DFT results

We ran r2SCAN on HSE06 geometries on a vacant Mg site complexed with a Ga dopant on a Mg site in periclase (MgO) (charge +1, spin 1, about C2v symmetry, nucleus: Mg with 6 O at 2.01 to 2.23 Å, 2.23 Å from the atom with the most spin, mean of 2 alike) and found that its ²⁵Mg quadrupolar coupling constant C$_Q$ is 4.58 MHz and its spin density integrated over the atom's Voronoi cell is 0.005 electrons.